Computed values

We ran transition-state theory on r2SCAN+rVV10 on the reaction O-H* + Ru(tmm)(CO)3 → O-Ru(CO)3(tmm·H)* (Ru(tmm)(CO)3 = tricarbonyl(trimethylenemethane)ruthenium) at a full inhibitor layer of bis(dimethylamino)dimethylsilane (bound by SiMe2(NMe2)2 + H* → SiC4H12N* + C2H7N; 1.7 per nm²) on a-HfO2 with an OH site density of 6.7 sites/nm² (1.19 nm² surface unit cell, gas-phase pressure of 10 Pa) (remark: not checked against measurements; one patch of a glass that a learned potential made; with estimated vibrations) and found that its log10 of the prefactor of the reaction from the adsorbed state in s⁻¹ at 250 °C is 11.9 and its log10(k/s⁻¹) from the adsorbed state at 250 °C is -7.1.
We ran transition-state theory on r2SCAN+rVV10 on the reaction [C6H6N]* + TiCl4 → Cl* + [C6H6N]TiCl3 at a full inhibitor layer of aniline (bound by aniline + OH* → C6H6N* + H2O; 2.7 per nm²), less one molecule per cell, on amorphous TiO2 with 4.1 OH per nm² (1.46 nm² cell, gas at 10 Pa) (remark: not checked against measurements; from a constrained structure, not a true saddle; one patch of a glass that a learned potential made; the products lie above the transition state; with estimated vibrations) and found that its log10 of the prefactor of the reaction from the adsorbed state in s⁻¹ at 250 °C is 13.1 and its log10(k/s⁻¹) from the adsorbed state at 250 °C is 1.1.
We ran transition-state theory on r2SCAN+rVV10 on the reaction O-H* + MoCl5 → O-MoCl4* + HCl at a full inhibitor layer of aniline (bound by aniline + OH* → C6H6N* + H2O; 4.5 per nm²), less one molecule per cell, on amorphous Al2O3 with 7.2 OH per nm² (1.11 nm² cell, gas at 10 Pa) (remark: not checked against measurements; a surface atom is drawn up, over an unknown barrier; an unconfirmed saddle; one patch of a glass that a learned potential made; the slab has a lower form; with estimated vibrations) and found that its log10 of the prefactor of the reaction from the adsorbed state in s⁻¹ at 400 °C is 10.3 and its log10(k/s⁻¹) from the adsorbed state at 400 °C is -3.7.
When the reaction N-H* + SiMe3(NMe2) → N-SiMe3* + HNMe2 (SiMe3(NMe2) = (dimethylamino)trimethylsilane) on β-Si3N4(0001) with 6.0 Si-H and 6.0 NH per nm² (1.50 nm² cell, gas at 10 Pa) is calculated with transition-state theory on r2SCAN+rVV10 (remark: this method missed its lab check on sticking probabilities), the log10 of the prefactor of the reaction from the adsorbed state in s⁻¹ at 250 °C is 8.7 and the log10(k/s⁻¹) from the adsorbed state at 250 °C is -12.0.
When the reaction O-[C4H12NSi]* + TiCl4 → O-TiCl3* + [C4H12NSi]Cl at a full inhibitor layer of bis(dimethylamino)dimethylsilane (bound by SiMe2(NMe2)2 + H* → SiC4H12N* + C2H7N; 2.1 per nm²) on a-SiO2 with an OH site density of 4.1 sites/nm² (1.45 nm² surface unit cell, gas-phase pressure of 10 Pa) is calculated with transition-state theory on r2SCAN+rVV10 (remark: not checked against measurements; one patch of a glass that a learned potential made; the slab has a lower form; with estimated vibrations), the log10 of the prefactor of the reaction from the adsorbed state in s⁻¹ at 250 °C is 13.1 and the log10(k/s⁻¹) from the adsorbed state at 250 °C is -3.4.
When the reaction [C6H6N]* + SiH2I2 → I* + [C6H6N]SiH2I* at a full inhibitor layer of aniline (bound by aniline → C6H6N* + ½ H2; 4.5 per nm²), less one molecule per cell, on clean (100)-oriented TiN surface (1.78 nm² surface unit cell, gas-phase pressure of 10 Pa) is calculated with transition-state theory on r2SCAN+rVV10 (remark: not checked against measurements; with estimated vibrations), the log10 of the prefactor of the reaction from the adsorbed state in s⁻¹ at 400 °C is 13.3 and the log10(k/s⁻¹) from the adsorbed state at 400 °C is 3.5.
When the reaction [C2H3O2]* + HfCp(NMe2)3 → NMe2* + [C2H3O2]Hf(C5H5)(NMe2)2* (HfCp(NMe2)3 = (cyclopentadienyl)tris(dimethylamido)hafnium) at a full inhibitor layer of acetic acid (bound by AcOH → C2H3O2* + ½ H2; 7.6 per nm²), less one molecule per cell, on bare Ru(0001) (1.57 nm² cell, gas at 10 Pa) is calculated with transition-state theory on r2SCAN+rVV10 (remark: not checked against measurements; from a constrained structure, not a true saddle; with estimated vibrations), the log10 of the prefactor of the reaction from the adsorbed state in s⁻¹ at 250 °C is 8.4 and the log10(k/s⁻¹) from the adsorbed state at 250 °C is -26.6.
We ran transition-state theory on r2SCAN+rVV10 on the reaction Si-H* + Hf(NMe2)4 → Si-NMe2* + HfH(NMe2)3 (Hf(NMe2)4 = tetrakis(dimethylamido)hafnium) at a full inhibitor layer of butylphosphonic acid (bound by BuPO3H2 + H* → PC4H10O3* + H2; 5.1 per nm²) on Si(100)-(2×1), with one H on each dimer atom (1.18 nm² cell, gas at 10 Pa) (remark: not checked against measurements; a surface atom is drawn up, over an unknown barrier; from a constrained structure, not a true saddle; other bonds change too; with estimated vibrations) and found that its log10 of the prefactor of the reaction from the adsorbed state in s⁻¹ at 250 °C is 9.9 and its log10(k/s⁻¹) from the adsorbed state at 250 °C is -48.8.
When the reaction SiMe3(NHSiMe3) → hmds* + H* (by N-H scission; SiMe3(NHSiMe3) = hexamethyldisilazane) on bare Mo(110) (1.12 nm² cell, gas at 10 Pa) is calculated with transition-state theory on r2SCAN+rVV10 (remark: this method missed its lab check on sticking probabilities; with estimated vibrations), the log10 of the prefactor of the reaction from the adsorbed state in s⁻¹ at 250 °C is 13.5 and the log10(k/s⁻¹) from the adsorbed state at 250 °C is 6.8.
We ran transition-state theory on r2SCAN+rVV10 on the reaction Co(CO)3(NO) → Co(CO)3* + NO* on bare (111) face of copper (0.88 nm² surface unit cell, gas-phase pressure of 10 Pa) (remark: this method missed its lab check on sticking probabilities; a structure isn't fully relaxed; with estimated vibrations) and found that its log10 of the prefactor of the reaction from the adsorbed state in s⁻¹ at 250 °C is 13.7 and its log10(k/s⁻¹) from the adsorbed state at 250 °C is 10.3.
We ran transition-state theory on r2SCAN+rVV10 on the reaction O-[C3H9Si]* + MoCl5 → O-MoCl4* + [C3H9Si]Cl at a full inhibitor layer of (dimethylamino)trimethylsilane (bound by SiMe3(NMe2) + H* → SiC3H9* + C2H7N; 2.5 per nm²), less one molecule per cell, on non-crystalline RuO2 skin on Ru(0001) carrying 3.8 OH groups per nm² (native oxide of ruthenium, modelled) (1.57 nm² surface unit cell, gas-phase pressure of 10 Pa) (remark: not checked against measurements; a surface atom is drawn up, over an unknown barrier; an unconfirmed saddle; one patch of a glass that a learned potential made; other bonds change too; with estimated vibrations) and found that its log10 of the prefactor of the reaction from the adsorbed state in s⁻¹ at 400 °C is 13.2 and its log10(k/s⁻¹) from the adsorbed state at 400 °C is -3.8.
We ran transition-state theory on r2SCAN+rVV10 on the reaction Zr(NMe2)4 → Zr(NMe2)3* + NMe2* (Zr(NMe2)4 = tetrakis(dimethylamido)zirconium) at a full inhibitor layer of acetylacetone (enol) (bound by Hacac → C5H7O2* + ½ H2; 2.7 per nm²) on bare W(110) (1.48 nm² cell, gas at 10 Pa) (remark: not checked against measurements; from a constrained structure, not a true saddle; the inhibitors move aside, over an unknown barrier; with estimated vibrations) and found that its log10 of the prefactor of the reaction from the adsorbed state in s⁻¹ at 250 °C is 8.4 and its log10(k/s⁻¹) from the adsorbed state at 250 °C is -11.8.
When the reaction Ru(EtCp)2 → Ru(EtCp)* + EtCp* (Ru(EtCp)2 = bis(ethylcyclopentadienyl)ruthenium) on Cu2O(100) with a bridging OH density of 5.6 nm⁻², as a model of the native oxide on Cu (1.43 nm² surface unit cell, gas-phase pressure of 10 Pa) is calculated with transition-state theory on r2SCAN+rVV10 (remark: this method missed its lab check on sticking probabilities; the saddle may be that of another motion; with estimated vibrations), the log10 of the prefactor of the reaction from the adsorbed state in s⁻¹ at 250 °C is 13.5 and the log10(k/s⁻¹) from the adsorbed state at 250 °C is -16.7.
We ran transition-state theory on r2SCAN+rVV10 on the reaction SiMe2(NMe2)2 → SiMe2(NMe2)* + NMe2* (SiMe2(NMe2)2 = bis(dimethylamino)dimethylsilane) on hydroxylated m-ZrO2(-111) slab carrying 4.5 bridging OH per nm² (1.33 nm² surface unit cell, gas-phase pressure of 10 Pa) (remark: this method missed its lab check on sticking probabilities; a lower path may exist; includes a rearrangement of the surface; with estimated vibrations) and found that its log10 of the prefactor of the reaction from the adsorbed state in s⁻¹ at 250 °C is 13.6 and its log10(k/s⁻¹) from the adsorbed state at 250 °C is -3.0.
We ran transition-state theory on r2SCAN+rVV10 on the reaction O-[C3H9Si]* + HfCl4 → O-HfCl3* + [C3H9Si]Cl at a full inhibitor layer of (dimethylamino)trimethylsilane (bound by SiMe3(NMe2) + H* → SiC3H9* + C2H7N; 2.5 per nm²), less one molecule per cell, on amorphous Si2N2O slab bearing NH2 (1.7 nm⁻²), OH (3.4 nm⁻²) and NH (3.4 nm⁻²) (1.18 nm² surface unit cell, gas-phase pressure of 10 Pa) (remark: not checked against measurements; its edge-sharing tetrahedra may be unusually reactive; one patch of a glass that a learned potential made; the slab has a lower form; with estimated vibrations) and found that its log10 of the prefactor of the reaction from the adsorbed state in s⁻¹ at 250 °C is 13.1 and its log10(k/s⁻¹) from the adsorbed state at 250 °C is -3.5.
When the reaction Hf(NMe2)4 → HfC8H24N4(H2)* (in which the surface's O-H bond parts, with what it took from the surface in brackets; Hf(NMe2)4 = tetrakis(dimethylamido)hafnium) at a full inhibitor layer of trimethoxy(propyl)silane (bound by Si(nPr)(OMe)3 + H* → SiC5H13O2* + CH4O; 1.6 per nm²) on a-Ta2O5 with an OH site density of 4.7 sites/nm² (1.27 nm² surface unit cell, gas-phase pressure of 10 Pa) is calculated with transition-state theory on r2SCAN+rVV10 (remark: not checked against measurements; from a constrained structure, not a true saddle; one patch of a glass that a learned potential made; the slab has a lower form; the top may be a constrained point on the way into the layer; with estimated vibrations), the log10 of the prefactor of the reaction from the adsorbed state in s⁻¹ at 250 °C is 8.5 and the log10(k/s⁻¹) from the adsorbed state at 250 °C is -0.8.
When the reaction O-H* + MoCl5 → O-MoCl4* + HCl at a full inhibitor layer of butanethiol (bound by BuSH + OH* → C4H9S* + H2O; 4.1 per nm²), less one molecule per cell, on amorphous WO3 with 4.1 OH per nm² (a model of tungsten's native oxide) (1.46 nm² cell, gas at 10 Pa) is calculated with transition-state theory on r2SCAN+rVV10 (remark: not checked against measurements; from a constrained structure, not a true saddle; one patch of a glass that a learned potential made; the constraint may raise the top; the true top may be higher; with estimated vibrations), the log10 of the prefactor of the reaction from the adsorbed state in s⁻¹ at 400 °C is 13.2 and the log10(k/s⁻¹) from the adsorbed state at 400 °C is 0.3.
When the reaction MoO2Cl2 → MoO2Cl* + Cl* at a full inhibitor layer of butanethiol (bound by BuSH → C4H9S* + ½ H2; 5.4 per nm²) on bare (111) face of platinum (1.67 nm² surface unit cell, gas-phase pressure of 10 Pa) is calculated with transition-state theory on r2SCAN+rVV10 (remark: not checked against measurements; from a constrained structure, not a true saddle; the top may be a constrained point on the way into the layer; with estimated vibrations), the log10 of the prefactor of the reaction from the adsorbed state in s⁻¹ at 400 °C is 13.1 and the log10(k/s⁻¹) from the adsorbed state at 400 °C is 1.7.